rMS-RPBEl predicts that a L12 AgPd<sub>3</sub>(111) slab (11.3 Å thick) (remark: doubtful: it includes the strain energy of another functional's geometry) has a surface energy of 1.21 J/m2.

AM05 gives a face-centered cubic ruthenium metal(110) slab (4.0 Å thick) (remark: doubtful: it includes the strain energy of another functional's geometry) a surface energy of 3.31 J/m2.

PBEsol gives the (11-20) surface of β-USi2 (space group P6/mmm) (4.0 Å film) a surface energy of 1.58 J/m2.

MACE-MPA-0 (machine-learned potential) gives a monoclinic GaNiPt(110) slab (space group C2/m) (10.2 Å thick) a surface energy of 1.60 J/m2.